Computed values

crystal  system  functional  remark  dissociation energy at 0 K [eV]
gas-phase dissociation Nb(tBu)Cl4⁺ (in loosely held pieces) → NbCl4⁺ + tBu  -  ωB97M-V//ωB97X-D3(BJ)  not checked against measurements  1.69
gas-phase dissociation PdF(hfac)⁻ → PdF + hfac⁻  hfac: hexafluoroacetylacetonato  ωB97M-V//ωB97X-D3(BJ)  not checked against measurements  1.97